Simulation summary

Calculations on Pt₄Mg₉Y₁₁ (No. 65) with r2SCAN yield a number of electrons per f.u. not assigned to any atom of 0.57.

Calculations on PuTe₃ (No. 63) with r²SCAN+rVV10 yield a second-order elastic constant C11 of 102 GPa, a second-order elastic constant C12 of 12.9 GPa, a second-order elastic constant C13 of 67.8 GPa, a second-order elastic constant C22 of 54.0 GPa, a second-order elastic constant C23 of 13.9 GPa and a second-order elastic constant C33 of 103 GPa.